Calculated properties

Task: estimate the PBE0 result for the S-S pair (S_O–S_O) in monoclinic HfO2 (remark: S_O–S_O(+6) may not be converged; the host may rearrange around S_O–S_O(+6); a level of S_O–S_O may be missing).
Answer: E_bind for S_O^{2+} + S_O^{4+} → (S_O-S_O)^{6+} (positive means attraction) -0.03 eV